Calculations on the reaction Mo(cyclo[CCHCHCHCH])CpCl2* → MoCpCl2* + cyclo[CCHCHCHCH]* on Mo(110) with rev-vdW-DF2 (remark: this method puts whole depositions too far uphill) yield an energy of reaction with all species adsorbed separately of 0.60 eV.

Calculations on the O-transfer step from adsorbed HCOOH to the Ru(10-15) surface, HCOOH* → CHOH* + O* with RPBE//rev-vdW-DF2 (remark: not checked against measurements) yield an energy of reaction with all species adsorbed separately of -0.57 eV.

With ωB97M-V//r²SCAN+rVV10, we obtain for the reaction [C11H19O2]* + Ru(tmm)(CO)3 → [C11H19O2]Ru(tmm)(CO)2* + CO (Ru(tmm)(CO)3 = tricarbonyl(trimethylenemethane)ruthenium) at a full inhibitor layer of 2,2,6,6-tetramethyl-3,5-heptanedione (enol) (bound by Hthd + NH2* → C11H19O2* + NH3; 1.7 per nm²) on amorphous Si3N4 with 4.3×10¹⁴ cm⁻² NH2 and 4.3×10¹⁴ cm⁻² NH (surface cell area 1.16 nm²) (remark: not checked against measurements; its edge-sharing tetrahedra may be unusually reactive; one patch of a glass that a learned potential made; the slab has a lower form) an energy of the adsorbed products relative to the separated reactants of 1.34 eV and an overall reaction energy, separated reactants to separated products of 1.36 eV.

With RPBE//rev-vdW-DF2, we obtain for the reaction CC(O)CHC(C)O* → CC(O)CHCO* + C* on Rh(211) (remark: not checked against measurements) an energy of reaction with all species adsorbed separately of -0.14 eV.

With rev-vdW-DF2, we obtain for the reaction SiC* → C* + Si* on Al-terminated Al3Ti(110) (remark: not checked against measurements) an energy of reaction with all species adsorbed separately of 0.67 eV.